DFT results

We ran PBEsol on a Pt interstitial defect in 4H-carborundum (4H structure, charge-neutral) (remark: from a small supercell, whose images affect the defect strongly) and found that its distance from Pt to C (the nearest C) is 1.98 Å, its stretching force constant between Pt and C (the nearest C) is 21.2 eV/Å², its distance from Pt to C (the 2nd nearest C) is 1.99 Å, its stretching force constant between Pt and C (the 2nd nearest C) is 19.4 eV/Å², its distance from Pt to Si (the nearest Si) is 2.13 Å and its stretching force constant between Pt and Si (the nearest Si) is 22.4 eV/Å².